Calculated properties

PBEsol predicts that a neutral Ge-on-Ti antisite (next to 4 Ge and 1 Si) in Ti2V2GeSi (space group P4mm) (24-atom cell, from the pure elements) has an E_f of 3.40 eV.
rVV10 gives a Se_i^{0} center in Hf3Se4Te2 (space group C2/m) (27-atom cell, from the pure elements) an E_f of 1.47 eV.
PET-OMat-S (machine-learned potential) gives a Ca_Sr^{0} center in Sr2CaMoN4 (space group Pmn2_1) (32-atom cell, from the pure elements) an E_f of -0.33 eV.
PBEsol gives a neutral N vacancy (next to 1 Ge and 3 Si) in Sn2GeSi3N8 (space group R3m) (28-atom cell, from the pure elements) an E_f of 3.12 eV.
HSE06 gives a neutral Pd vacancy (next to 8 Pd and 4 Sr) in SrTiPd6 (space group P4/mmm) (32-atom cell, from the pure elements) (remark: doubtful: it includes the strain energy of another functional's geometry) an E_f of 0.77 eV.
r2SCAN+D3(BJ) gives a neutral In vacancy (site 3 of 6) in a sheet of In6Ga2TeSe7 (32-atom cell, from the pure elements) an E_f of 2.40 eV.
r²SCAN gives a V_Ru^{0} center (site 5 of 5) in Ru5Rh (space group C2/m) (36-atom cell, Rh-rich) an E_f of 2.87 eV.
SOGGA11 gives an Y_Zn^{0} center in YRuZn4 (space group F-43m) (24-atom cell, from the pure elements) an E_f of 1.44 eV.
PET-OMat-S (machine-learned potential) gives a Rh_Pt^{0} center in FeRh2Pt (space group P4/mmm) (32-atom cell, from the pure elements) an E_f of 0.38 eV.
r2SCAN+rVV10 predicts that a V_In^{0} center (next to 3 Ag, 6 In, 1 Ni and 1 Pd) in PdNi2Ag3In9 (space group P3m1) (45-atom cell, from the pure elements) has an E_f of 1.17 eV.
MACE-MPA-0 (machine-learned potential) gives a V_Ta^{0} center in Ti2TaGe2 (space group P4/mbm) (30-atom cell, from the pure elements) an E_f of 2.63 eV.
r2SCAN+D3(BJ) gives a neutral Se-on-Pt antisite (site 1 of 5) in Pt5SSe8Te (space group P3m1) (45-atom cell, from the pure elements) an E_f of 1.94 eV.
N12 gives a V_N^{0} center (7-fold site) in Zr2TiNbN4 (space group P-6m2) (72-atom cell, from the pure elements) (remark: doubtful: it includes the strain energy of another functional's geometry) an E_f of 2.41 eV.
PET-MAD-S 1.6 (machine-learned potential) predicts that a V_Al^{0} center in Sr3Ga3Al2 (space group P2_1/m) (32-atom cell, from the pure elements) has an E_f of 1.46 eV.
HSE06 gives a neutral Br-on-Bi antisite in BaCaBiBr (space group R-3m) (32-atom cell, from the pure elements) (remark: doubtful: it includes the strain energy of another functional's geometry) an E_f of 1.01 eV.
HSE06 gives a neutral Zn vacancy (5-fold site) in Ca2Zn3Ga4Si (space group P-4m2) (30-atom cell, from the pure elements) (remark: doubtful: it includes the strain energy of another functional's geometry) an E_f of 0.84 eV.